Simulation summary

MgCo6As2P2 (space group Amm2) by r²SCAN → resistivity times mean free path along worst axis 107 ×10⁻¹⁶ Ω m²
CaRuPdSi2 (space group I-4m2) by r²SCAN → resistivity times mean free path along worst axis 18.4 ×10⁻¹⁶ Ω m²
Au3In3Sb (space group R-3) by r²SCAN → resistivity times mean free path along worst axis 18.8 ×10⁻¹⁶ Ω m²
MnPd6Al (space group P4/mmm) by r²SCAN → resistivity times mean free path along worst axis 9.58 ×10⁻¹⁶ Ω m², spin polarisation of current 18 %